Calculated properties

According to HSE06-D3(BJ)//r²SCAN+rVV10, the etch step (*Si)(*SiF)2SiF + H2O(g) → (*Si)(*SiF)SiF(OH) + *SiHF (H2O breaking the Si-Si chain bond) on Si(110), with one F on each top Si atom (1.25 nm² cell) (remark: r2SCAN+rVV10 missed its lab check on barriers) has an activation barrier (from the adsorbed state) of 3.05 eV, a transition-state energy (relative to the separated reactants) of 2.73 eV and a reverse barrier of 2.77 eV.
At the ωB97M-V//ωB97X-D3(BJ) level, the dissociative attachment process e + SiFClI$_{2}$ → I + SiFClI⁻ in the gas phase (remark: not checked against measurements) shows a thermochemical threshold energy at 0 K of -0.03 eV.
At the r²SCAN+rVV10 level, the etch step *ZrF4 + HCl(g) → *ZrF4-Cl + H (on 1 O) (HCl splitting its H-Cl bond) on fluorinated monoclinic ZrO2(-111), with 18.0 F per nm² (at a site with one Zr that starts bonded to O at 1.97, O at 1.99, O at 2.24, F at 2.02, F at 2.07, F at 2.16 and F at 2.36 Å, 1.33 nm² cell) (remark: the surface is metastable, as it has a lower form) shows a highest occupied level of the slab (before the step, relative to vacuum) of -9.62 eV and a lowest unoccupied level of the slab (before the step, relative to vacuum) of -4.91 eV.
According to PBEsol ΔSCF on r²SCAN+rVV10 geometries, a surface Ti atom (bonded to 8 Si, and to Cl of the adsorbate; level with the adsorbate-free surface's top heavy atom; one of 2 alike) beside reacted TiCl4 (split into Cl3Ti (on Si and Ti) and Cl (on Ti)) on bare, unpassivated (001) surface of the C54 polymorph of TiSi$_{2}$ (adsorbed at an areal density of 0.64/nm²) (remark: its lab check passed, but had no case like this; the thin slab distorts; the surface is metastable, as it has a lower form; other products may be lower) has a core-level Ti 2p3/2 binding-energy shift (relative to the substrate's own line) of 0.66 eV.
According to r²SCAN+rVV10, a 2-atom Ni cluster on TiN(111), with a full layer of NH in the places of the next N (lowest heaped or upright form) (remark: an idealized termination) has a shortest Ni-Ni distance within the cluster of 2.15 Å, a shortest distance to a surface N atom of 1.98 Å, a net Bader charge on the cluster of 0.19 e, a net Hirshfeld spin moment on the cluster of 2.1 μB and an adhesion energy against the free cluster frozen in this shape (positive if bound) of 2.91 eV.
According to r²SCAN+rVV10, polar Pca2₁ orthorhombic HfO$_{2}$ ((001) film, -1% epitaxial strain) has a density of 10.706 g/cm³ and an effective polar phonon frequency of 322 cm-1.
At the HSE06//r²SCAN+rVV10 level, the reaction HF(g) → F(surface) + 1/2 H2(g) on initially bare Si0.5Ge0.5(100), with buckled dimers (p(2×2)), after adsorbing 16.3 F per nm² (1.23 nm² cell) (remark: r2SCAN+rVV10 missed its lab check on metals; a rebuilt layer, which a real surface needn't reach; one random arrangement of the alloy) shows a mean reaction energy (from zero up to this coverage) of -1.33 eV.
At the PBE0-D3(BJ)//ωB97X-D3(BJ) level, the gas-phase dissociative ionization e⁻ + Zr(NMe2) → Zr⁺ + NMe2 + 2 e⁻ (remark: not checked against measurements; a ground state's spin is unsure; an atom's spin-orbit lowering may be too small) shows a thermochemical threshold energy at 0 K of 9.83 eV.
At the r²SCAN+rVV10 with HSE06 band edges level, a potassium-for-molybdenum substitution in 2H-molybdenum disulfide (remark: not converged with the cell's size; a lower state may be missing) shows a transition level above valence band (-1/-2) of 0.71 eV and a transition level below conduction band (-1/-2) of 0.77 eV.
At the HSE06 on r²SCAN geometries level, a Ga atom (bonded to 4 O; 3.48 Å from the defect) at interstitial H (charge +1; as a hydroxyl; nearest metals Zn at 2.4 Å, Ga at 2.5 Å, Zn at 2.7 Å, Zn at 3.3 Å and Zn at 3.3 Å) in reduced-density amorphous InGaZnO$_{4}$ (ρ = 4.75 g cm⁻³) (remark: such values missed their lab check; a learned potential made the glass; includes a lasting rearrangement of the glass) shows a quadrupole coupling C_Q of ⁷¹Ga of -24.3 MHz.
According to rev-vdW-DF2//r²SCAN+rVV10, the reaction ZrCp(NMe2)3 → C11H22N3Zr* + H* (by C-H scission; ZrCp(NMe2)3 = (cyclopentadienyl)tris(dimethylamido)zirconium) on clean W(110) surface (cell footprint 1.13 nm²) (remark: r2SCAN+rVV10 missed its lab check on barriers; crowded by its periodic images; the adsorbed molecule has a nearly broken bond) has an activation barrier (from the adsorbed state) of 0.71 eV.
According to rev-vdW-DF2, the reaction Al(C2H5)(acac)* → Al(C2H5)* + acac* on Al/Sc-terminated Al3Sc(111) (acac: acetylacetonate) (remark: this method missed its lab check; the saddle has no imaginary mode on a rigid slab) has an activation barrier from the adsorbed reactant of 0.54 eV.
According to r²SCAN+rVV10, AlCl3 on bare wurtzite-structured ZnO(10-10) (molecularly adsorbed at 0.75 per nm²) (remark: not checked against measurements; counts from the monomer, though the vapour can be largely dimers) has an adsorption energy (negative if bound) of -3.75 eV.
At the DFT-r2SCAN level, Zr substituting for Ni at the Σ5 (210)[001] symmetric tilt grain boundary in CsCl-type NiAl (substituting on the most open Ni site, one solute atom per 0.73 nm²) (remark: not checked against measurements; a lower, rearranged form isn't counted) shows a segregation energy from a substitutional site in bulk NiAl (negative if bound) of -0.94 eV.
At the r²SCAN+rVV10 level, the reaction SiCl2(g) + H* → SiHCl2* (insertion in a surface bond) at a surface Ge atom on hydrogen-passivated germanium (110) surface (cell cross-section 1.36 nm² parallel to the surface) shows a zero-point correction to the activation barrier (from the adsorbed state) of -0.01 eV, a zero-point correction to the transition-state energy (relative to the separated reactants) of 0.00 eV, a zero-point correction to the adsorption energy before reaction of 0.01 eV and a zero-point correction to the reaction energy (from the separated reactants to the product) of 0.08 eV.
At the DFT-r2SCAN level, HfO$_{2}$:Be (3.12 cat%) in the monoclinic P21/c phase with compensating V_O on 1.56% of sites (zero pressure, one Hf$_{31}$BeO$_{63}$ SQS) (remark: not checked against measurements) shows a mean optical permittivity of 4.48.
According to LAK on r²SCAN geometries, a Ga atom (bonded to 4 O; 3.71 Å from the defect) at an O vacancy holding one H (charge +1; as H on metal; the missing O was bonded to 1 Ga and 3 Zn; nearest metals Ga at 1.7 Å, Zn at 2.1 Å, Zn at 2.4 Å, Zn at 2.8 Å and Zn at 3.3 Å) in amorphous InGaZnO_x (In/Ga/Zn molar ratio 1/3/6) (remark: such values missed their lab check; a learned potential made the glass) has a quadrupole coupling C_Q of ⁷¹Ga of 10.3 MHz.
According to r²SCAN-D4//ωB97X-D3(BJ), gaseous Nb(NH2)2⁺ (triplet, cation of: diamidoniobium) (remark: the singlet is spin-contaminated, so the true gap is probably about twice this) has an electronic energy of the singlet relative to the triplet of 0.30 eV.
According to r²SCAN + Boltzmann transport, N-adsorbed fcc Cu(110), 1 N atom per simulation cell (lateral cell area of 108 Å²) (remark: this method missed its lab check) has a diffuseness 1 - p of electron scattering (share of drift momentum lost, 0 if specular) of 0.515, an added resistivity times thickness per surface of a thick film (averaged over current directions) of 6.78 μΩ cm nm, an added resistivity times thickness per surface of a thick film (current along [1-10]) of 6.10 μΩ cm nm, an added resistivity times thickness per surface of a thick film (current along [001]) of 7.46 μΩ cm nm, a diffuse-scattering cross-section per defect of 44.0 Å² and a rise in resistivity times thickness over the clean surface's, scaled to one defect per nm² of 5.79 μΩ cm nm.
According to r²SCAN+rVV10, the reaction Ru(tmm)(CO)3 → C7H5O3Ru* + H* (by C-H scission; Ru(tmm)(CO)3 = tricarbonyl(trimethylenemethane)ruthenium) at a full inhibitor layer of CF3COOH (bound by CF3COOH → C2O2F3* + ½ H2; 6.3 per nm²), less one molecule per cell, on clean Ru(0001) surface (cell footprint 1.57 nm²) (remark: not checked against measurements; the inhibitors move aside, over an unknown barrier) has a reaction energy (from the separated reactants to the adsorbed products) of -0.02 eV.
According to HSE06 + transition-state theory with a kT/h prefactor, host-network oxygen near the interface of a-In$_{3}$GaZn$_{2}$O$_{8}$ covered by a-Al$_{2}$O$_{3}$ (1.4 Å into the amorphous In3GaZn2O8 from interface 2, total charge +1, reaction: O-H → H on another O, sought towards the channel's middle) (remark: one path at one site in one model; an end point may not be fully relaxed; may include a change elsewhere in the stack; not checked against measurements) has a log10 of the zero-point-corrected reverse rate per second (at 125 °C) of 5.0 and a log10 of the zero-point-corrected reverse rate per second (at 400 °C) of 8.5.
According to HSE06 on r²SCAN geometries, an O atom (bonded to 2 In and 1 Ga; 3.98 Å from the defect) at interstitial H (charge -1; as a hydroxyl; nearest metals Ga at 2.4 Å, Zn at 2.5 Å, In at 2.6 Å, Zn at 2.7 Å and Ga at 3.1 Å) in amorphous InGaZnO_x (In/Ga/Zn molar ratio 2/1/1) (remark: such values missed their lab check; a learned potential made the glass; metals trap two of the electrons, and in HSE06 such forms are almost never as stable as charge +1; includes a lasting rearrangement of the glass) has a quadrupole coupling C_Q of ¹⁷O of 4.83 MHz.
According to ωB97M-V//r²SCAN+rVV10, the reaction Al* + Ga(CH3)3(g) → [1 Ga in Al's place]* + Al(CH3)3(g) at a top Al atom (originally bonded to 3 O) on bare amorphous Al$_{2}$O$_{3}$ surface (simulation cell with a 1.11 nm² cross-section parallel to the surface) (remark: not checked against measurements; one patch of a glass that a learned potential made) has a reaction energy of the conversion of 2.19 eV.
At the HSE06 on r²SCAN geometries level, an O atom (bonded to 1 In and 2 Ga; 3.15 Å from the defect) at an O vacancy (charge 0; the missing O was bonded to 4 In; nearest metals In at 1.8 Å, In at 2.2 Å, In at 2.3 Å, In at 2.4 Å and Ga at 3.6 Å) in a-InGaO (In:Ga = 3:1) (remark: such values missed their lab check; a learned potential made the glass) shows a quadrupole coupling C_Q of ¹⁷O of 6.03 MHz.
At the PBEsol on r²SCAN geometries level, a ruthenium-for-titanium substitution in TiAlN$_{2}$ (space group No. 141) (ordered alloy) (remark: not checked against measurements) shows a solution energy (against bulk Ru and bulk Ti) of 4.18 eV.
According to PBEsol + Boltzmann transport with a constant mean free path, Lu$_{5}$Ge$_{3}$C (space group No. 193) (at the r2SCAN equilibrium geometry) (remark: the same calculation in r2SCAN missed its lab check; so anisotropic that a polycrystal's value can lie far from the mean) has an ordinary weak-field Hall coefficient at 295 K (negative if electron-like) (field along a) of 8.75 ×10⁻¹⁰ m³/C, an ordinary weak-field Hall coefficient at 295 K (negative if electron-like) (field along c) of -3.90 ×10⁻¹⁰ m³/C and an ordinary weak-field Hall coefficient at 295 K (negative if electron-like) (averaged over directions) of 4.54 ×10⁻¹⁰ m³/C.
At the ωB97M(2) with measured sublimation enthalpies level, the reaction Rh(CH2CHCH2)3(g) + 3/2 CH3OH(g) → Rh(s) + 3/2 HCHO(g) + 9/2 C2H2(g) + 9/2 H2(g) (remark: the same calculation in ωB97M-V missed its lab check) shows a reaction enthalpy at 298 K of 10.13 eV.
According to B2GP-PLYP-D3(BJ)//ωB97X-D3(BJ), the reaction GaH(NH$_{2}$)$_{2}$(g) + e⁻ → GaH(NH$_{2}$)(g) + NH$_{2}$⁻(g) (remark: not checked against measurements) has a thermochemical threshold energy at 0 K of 3.23 eV.
According to harmonic transition-state theory on rev-vdW-DF2, the reaction Al(CH$_{3}$)$_{2}$ClF* + RhF$_{5}$* → Rh(CH$_{3}$)F$_{5}$* + Al(CH$_{3}$)ClF* on the Al/Rh-terminated RhAl(110) surface (remark: this method missed its lab check on barriers; only an estimate, as no saddle converged; further bonds break past the saddle) has a log10 of the forward rate constant in s⁻¹ (200 °C, per site at unit coverages) of 1.5, a log10 of the forward rate constant in s⁻¹ (300 °C, per site at unit coverages) of 3.3, a log10 of the forward rate constant in s⁻¹ (400 °C, per site at unit coverages) of 4.6 and a log10 of the backward rate constant in s⁻¹ (300 °C, per site at unit coverages) of 11.7.
At the r²SCAN+rVV10 level, single titanium adatom on suspended monolayer PtSe$_{2}$ (1T polytype) without defects (remark: this method missed its lab check; may not be converged) shows an energy relative to the free atom (at the transition state for passing through) of -3.95 eV and an energy relative to bulk Ti (at the transition state for passing through) of 0.93 eV.
According to DFT-r2SCAN, an O atom (bonded to 1 In and 3 Zn; 3.67 Å from the defect) at an O vacancy (charge +2; the missing O was bonded to 4 In; nearest metals In at 2.2 Å, In at 2.5 Å, In at 2.6 Å, In at 2.6 Å and Zn at 2.9 Å) in a-InZnO (In:Zn = 1:3) (remark: such values missed their lab check; a learned potential made the glass) has a quadrupole coupling C_Q of ¹⁷O of -2.44 MHz and a field-gradient asymmetry η of 0.79.
According to DFT-PBEsol, magnesium and zirconium co-doped GaN, rocksalt phase, at 4.17% and 4.17% of the cation sites, respectively (zero pressure, one Ga$_{44}$Mg$_{2}$Zr$_{2}$N$_{48}$ SQS) (remark: not checked against measurements) has a lattice constant a of 4.246 Å.